Calculated properties

r2SCAN meta-GGA predicts that hexagonal CSi3Ta2Zr3 (P63/mcm) has a bulk modulus of 187 GPa. r2SCAN meta-GGA predicts that trigonal DyF6Y (P321) has a bulk modulus of 140 GPa. r2SCAN meta-GGA gives monoclinic AlO4Sb (P2/c) a bulk modulus of 223 GPa. r2SCAN meta-GGA gives tetragonal BaCaZn (P4/nmm) a bulk modulus of 19 GPa. r2SCAN meta-GGA predicts that monoclinic Hf2MnS6Sr (C2/m) has a bulk modulus of 44 GPa. r2SCAN meta-GGA predicts that tetragonal AlNi14Ti (P4/mmm) has a bulk modulus of 208 GPa. r2SCAN meta-GGA gives monoclinic Al4GeMgN6 (P21) a bulk modulus of 194 GPa. r2SCAN meta-GGA gives orthorhombic BMoNi (Pnma) a bulk modulus of 310 GPa. r2SCAN meta-GGA gives monoclinic ordered Ni2Ge0.5Si0.5 (P21/m) a bulk modulus of 196 GPa. r2SCAN meta-GGA predicts that trigonal BiPtTe (P3m1) has a bulk modulus of 46 GPa. r2SCAN meta-GGA gives OsRh2Pt (I4/mmm) a bulk modulus of 321 GPa. r2SCAN+U predicts that triclinic Ag3NaO24Ru2S6 (P-1) has a bulk modulus of 45 GPa. r2SCAN+rVV10 predicts that orthorhombic B3NaO5 (Pna21) has a bulk modulus of 80 GPa. r2SCAN meta-GGA gives triclinic Ba7F48Ir8Li (P1) a bulk modulus of 38 GPa. r2SCAN+rVV10 gives orthorhombic Ba2CF12KLiO3Th4 (Cmmm) a bulk modulus of 97 GPa. r2SCAN meta-GGA gives monoclinic Ir3NiSi4 (P21/m) a bulk modulus of 212 GPa.